We ran a mean-field microkinetic model on rev-vdW-DF2 (worse than guessing on published processes) on thermal (plasma-free) ALD of W on the (110) face of tungsten with each W((CH₃)₃CN)2(N(CH₃)₂)2 dose followed by a dose of B₂H₆ (doses: 10 Pa for 2 s then 100 Pa for 10 s, with 5 s purges) (remark: this model missed its lab check; the model has no sink for the precursor's carbon, so any that stays limits growth; no growth of W, with solid BN favoured; that may be false, as this functional puts deposition too far uphill) and found that its net W growth per cycle (100 °C) is 0.00 atoms/nm².